Computed values

AgZn on CdZnTe2(110) was studied in r2SCAN meta-GGA, where its interfacial energy per unit area (γ$_{int}$) equals 0.67 J/m2.
Within r2SCAN with hybrid band edges, the amorphous Al$_{0.8}$P$_{0.2}$O$_{1.7}$/Ge$_{7}$Sn interface (remark: a learned potential made the glass; this method failed its lab check) is found to have a conduction-edge offset (insulator relative to the semiconductor) of 3.689 eV and a valence-edge offset (barrier for holes) of 4.407 eV.
TiGe$_{2}$ (001) grown on PdSe$_{2}$ (001) was studied in r2SCAN+rVV10, where its shortest interatomic distance across the interface equals 2.48 Å and its dipole-induced potential shift at the interface equals -0.61 eV.
AlN (10$\bar{1}$0) contacted by V$_{3}$Si was studied in r2SCAN with HSE06 band edges (remark: this method failed its lab check), where its n-type Schottky barrier equals 2.33 eV and its p-type Schottky barrier equals 3.28 eV.
Si (111) contacted by Ta$_{5}$Si$_{3}$, with segregated Sb was studied in r2SCAN meta-GGA, where its interfacial energy per unit area (γ$_{int}$) equals 1.42 J/m2.
Pd$_{16}$S$_{7}$ (110) grown on ZrSe$_{3}$ (001) was studied in r2SCAN+rVV10, where its shortest interatomic distance across the interface equals 2.41 Å and its dipole-induced potential shift at the interface equals -0.14 eV.
Within r2SCAN+rVV10 with HSE06 band edges, the Al$_{5}$C$_{3}$N (0001)/AlInAs$_{2}$ (112) [zincblende (110)] interface is found to have a barrier height for holes going from the film to the substrate of -0.43 eV and a barrier height for electrons going from the substrate to the film of 0.48 eV.
Within r2SCAN+rVV10 with HSE06 band edges, the BaI$_{2}$ (101)/cubic CdS (110) interface is found to have a barrier height for holes going from the film to the substrate of -0.29 eV and a barrier height for electrons going from the substrate to the film of 1.49 eV.
Within r2SCAN meta-GGA, amorphous Al0.6Er0.4O1.5 on GaN (remark: a learned potential made the glass) is found to have a dielectric layer mass density of 5.586 g/cm3 and an electronic contribution to the insulator's dielectric constant of 3.101.
Within r2SCAN meta-GGA, BeTe (001) contacted by Ho is found to have an interfacial energy per unit area (γ$_{int}$) of -1.21 J/m2.
N-terminated diamond (001) contacted by TiGe$_{2}$ was studied in r2SCAN with HSE06 band edges (remark: this method failed its lab check), where its n-type Schottky barrier equals 3.21 eV and its p-type Schottky barrier equals 2.09 eV.
TiSi$_{2}$ (111) (Fddd) grown on trigonal Si$_{3}$N$_{4}$ (10$\bar{1}$0) was studied in r2SCAN+rVV10, where its shortest interatomic distance across the interface equals 1.74 Å and its dipole-induced potential shift at the interface equals 0.47 eV.
Within r2SCAN+rVV10 with HSE06 band edges, CuAu(101) on NaF(001) (rock salt structure) is found to have an n-type Schottky barrier of 4.38 eV.
the CuGaS$_{2}$ (110)/cubic LaAlO$_{3}$ (110) interface was studied in r2SCAN+rVV10 with HSE06 band edges, where its barrier height for holes going from the film to the substrate equals 2.76 eV and its barrier height for electrons going from the substrate to the film equals 0.08 eV.
MgO (100) grown on Sr$_{3}$BiN (110) was studied in r2SCAN+rVV10, where its work of separation equals 0.44 J/m2, its shortest interatomic distance across the interface equals 2.58 Å and its dipole-induced potential shift at the interface equals -0.16 eV.
Within r2SCAN with HSE06 band edges, a film of crystalline PtW on amorphous HfO$_{2}$ (remark: a learned potential made the glass; doubtful) is found to have a p-type Schottky barrier of 3.583 eV.